Computed values

NaRb2TlF6 in R-3, #148, -2.25% biaxial strain in the (0001) plane | r2SCAN (remark: without LO-TO splitting) | highest zone-center phonon 502 cm-1